Ti2V3Si4 (space group P21/c)
functional: DFT-PBEsol
near-Fermi-level density of states (DOS, window half-width ≈ 0.4 eV): 0.539 states/eV per atom

Ti<sub>4</sub>N (space group Pm-3m, #221)
functional: DFT-HSE06
near-Fermi-level density of states (DOS, window half-width ≈ 0.4 eV): 0.719 states/eV per atom
G<sub>VRH</sub>: 95.34 GPa
E<sub>VRH</sub>: 242.1 GPa
c<sub>11</sub>: 288.9 GPa
c<sub>12</sub>: 118.1 GPa
c<sub>44</sub>: 102.6 GPa

MgScCu<sub>4</sub> (space group F-43m, #216)
functional: DFT-HSE06
near-Fermi-level density of states (DOS, window half-width ≈ 0.4 eV): 0.373 states/eV per atom
G<sub>VRH</sub>: 47.36 GPa
E<sub>VRH</sub>: 122.1 GPa
c<sub>11</sub>: 147.1 GPa
c<sub>12</sub>: 71.45 GPa
c<sub>44</sub>: 55.02 GPa

B2 CoGa, Li replacing Ga (LiGa), 1 out of 16
functional: DFT-HSE06
near-Fermi-level density of states (DOS, window half-width ≈ 0.4 eV): 0.168 states/eV per atom

Ge8SiC (space group Imm2), Sb substituting for Si, 1 in 5
functional: DFT-PBEsol
near-Fermi-level density of states (DOS, window half-width ≈ 0.4 eV): 0.130 states/eV per atom

Heusler FeCo2Ge (space group Fm-3m), Ag substituting for Ge, 1 in 8
functional: DFT-PBEsol
near-Fermi-level density of states (DOS, window half-width ≈ 0.4 eV): 0.943 states/eV per atom
spin polarization around the Fermi energy: -57.99 %
net magnetic moment of the simulation cell (spin only): 43.26 μB
largest on-site spin moment: 2.860 μB

TaVRh<sub>6</sub> (space group P4/mmm, #123), neutral H in an interstitial position (H<sub>i</sub>), calculated in a cell of 32 atoms
functional: DFT-HSE06
near-Fermi-level density of states (DOS, window half-width ≈ 0.4 eV): 0.384 states/eV per atom

CoCuSn4 (space group P4/mmm)
functional: DFT (LDA)
near-Fermi-level density of states (DOS, window half-width ≈ 0.4 eV): 0.479 states/eV per atom

Ni<sub>3</sub>Cu<sub>3</sub>Al<sub>2</sub> (space group R3m, #160)
functional: DFT-PBEsol
near-Fermi-level density of states (DOS, window half-width ≈ 0.4 eV): 0.534 states/eV per atom

Zr<sub>3</sub>Ni<sub>4</sub>Si<sub>4</sub> (space group Immm, #71), Ti replacing Zr (TiZr) (12-fold site), 1 out of 9
functional: DFT-r2SCAN
near-Fermi-level density of states (DOS, window half-width ≈ 0.4 eV): 0.394 states/eV per atom

NaAuGe (space group Imm2)
functional: DFT-HSE06
near-Fermi-level density of states (DOS, window half-width ≈ 0.4 eV): 0.239 states/eV per atom

Y<sub>6</sub>CSe<sub>3</sub>S<sub>2</sub> (space group C2/m, #12)
functional: optB86b-vdW
near-Fermi-level density of states (DOS, window half-width ≈ 0.4 eV): 0.362 states/eV per atom

BaMg<sub>2</sub>LaCo (space group P4/mmm, #123), neutral missing La atom (VLa), calculated in a cell of 30 atoms
functional: r²SCAN+SOC
near-Fermi-level density of states (DOS, window half-width ≈ 0.4 eV): 0.748 states/eV per atom

Y2Ir3PtSi4 (space group C222)
functional: DFT (LDA)
near-Fermi-level density of states (DOS, window half-width ≈ 0.4 eV): 0.470 states/eV per atom

TiAg<sub>2</sub> (space group P6/mmm, #191), Cd replacing Ag (CdAg), 1 out of 18
functional: DFT (LDA)
near-Fermi-level density of states (DOS, window half-width ≈ 0.4 eV): 0.782 states/eV per atom

Hf<sub>3</sub>GaN<sub>2</sub> (space group P6<sub>3</sub>/mmc, #194)
functional: optB88-vdW
near-Fermi-level density of states (DOS, window half-width ≈ 0.4 eV): 0.382 states/eV per atom

CdSn<sub>2</sub>Se<sub>2</sub>S (space group I4/mmm, #139)
functional: rev-vdW-DF2
near-Fermi-level density of states (DOS, window half-width ≈ 0.4 eV): 0.106 states/eV per atom
ΔE<sub>mix</sub> vs. I4/mmm CdSn<sub>2</sub>S<sub>3</sub> and I4/mmm CdSn<sub>2</sub>Se<sub>3</sub>: 7.958 meV atom⁻¹

Ba<sub>2</sub>Mg<sub>3</sub>Si<sub>4</sub> (space group P-1, #2), As replacing Si (AsSi) (site 2 of 4), 1 out of 16
functional: optB88-vdW
near-Fermi-level density of states (DOS, window half-width ≈ 0.4 eV): 0.230 states/eV per atom

face-centered cubic iridium, substitutional Hf dopant (HfIr), 1 out of 27
functional: DFT-HSE06
near-Fermi-level density of states (DOS, window half-width ≈ 0.4 eV): 0.655 states/eV per atom

Ti3FeS6 (space group P-31c), neutral Ti interstitial, 40-atom cell
functional: DFT-PBEsol
near-Fermi-level density of states (DOS, window half-width ≈ 0.4 eV): 0.680 states/eV per atom
spin polarization around the Fermi energy: -4.97 %
net magnetic moment of the simulation cell (spin only): 5.696 μB
largest on-site spin moment: 2.227 μB

CaPd<sub>6</sub>In<sub>6</sub> (space group C2/m, #12), neutral In antisite on the Pd site (InPd) (site 1 of 2), calculated in a cell of 26 atoms
functional: rev-vdW-DF2
near-Fermi-level density of states (DOS, window half-width ≈ 0.4 eV): 0.444 states/eV per atom

RuCo (space group R-3m, #166)
functional: GAM
near-Fermi-level density of states (DOS, window half-width ≈ 0.4 eV): 1.398 states/eV per atom
spin polarization around the Fermi energy: -25.57 %
largest on-site spin moment: 1.946 μB

ordered Sr<sub>0.5</sub>Ca<sub>0.5</sub>Sn<sub>3</sub> (space group R-3m, #166)
functional: N12
near-Fermi-level density of states (DOS, window half-width ≈ 0.4 eV): 0.455 states/eV per atom

Sr<sub>7</sub>Bi<sub>3</sub>O<sub>2</sub> (space group I4/mmm, #139), La replacing Sr (LaSr) (site 3 of 3), 1 out of 14
functional: HSE12
near-Fermi-level density of states (DOS, window half-width ≈ 0.4 eV): 0.374 states/eV per atom

Co<sub>2</sub>PtPd (space group P4/mmm, #123)
functional: DFT-r2SCAN
near-Fermi-level density of states (DOS, window half-width ≈ 0.4 eV): 0.866 states/eV per atom
spin polarization around the Fermi energy: -67.06 %
largest on-site spin moment: 2.122 μB

Ba<sub>2</sub>TaRuO<sub>6</sub> (space group Cmmm, #65), Cl replacing O (ClO) (next to 2 Ru), 1 out of 18
functional: DFT-r2SCAN
near-Fermi-level density of states (DOS, window half-width ≈ 0.4 eV): 0.115 states/eV per atom
spin polarization around the Fermi energy: -37.73 %
net magnetic moment of the simulation cell (spin only): 2 μB
largest on-site spin moment: 0.776 μB

Hf<sub>2</sub>Zr<sub>3</sub>Sb<sub>3</sub> (space group P6<sub>3</sub>/mcm, #193), neutral Sb interstitial (Sb<sub>i</sub>), calculated in a cell of 32 atoms
functional: DFT-HSE06
near-Fermi-level density of states (DOS, window half-width ≈ 0.4 eV): 0.561 states/eV per atom

La<sub>3</sub>Co<sub>2</sub>Sn<sub>7</sub> (space group P2/m, #10), Zn replacing Co (ZnCo), 1 out of 4
functional: DFT-PBEsol
near-Fermi-level density of states (DOS, window half-width ≈ 0.4 eV): 0.524 states/eV per atom

ordered TaWSe<sub>3.5</sub>Te<sub>0.5</sub> (space group Pm, #6), neutral Te antisite on the Ta site (TeTa) (next to 6 Se), calculated in a cell of 24 atoms
functional: DFT-HSE06
near-Fermi-level density of states (DOS, window half-width ≈ 0.4 eV): 0.278 states/eV per atom

LaPdGa (space group P-62m, #189)
functional: r²SCAN+SOC
near-Fermi-level density of states (DOS, window half-width ≈ 0.4 eV): 0.585 states/eV per atom

W<sub>2</sub>Mo<sub>2</sub>Ir<sub>3</sub>Pt (space group Pmm2, #25), neutral missing Mo atom (VMo), calculated in a cell of 32 atoms
functional: DFT-PBEsol
near-Fermi-level density of states (DOS, window half-width ≈ 0.4 eV): 0.697 states/eV per atom

CrCu7 (space group Fm-3m), neutral Cr-on-Cu antisite (next to 12 Cu), 32-atom cell
functional: DFT-PBEsol
near-Fermi-level density of states (DOS, window half-width ≈ 0.4 eV): 0.461 states/eV per atom
spin polarization around the Fermi energy: 3.18 %
net magnetic moment of the simulation cell (spin only): 20.16 μB
largest on-site spin moment: 3.251 μB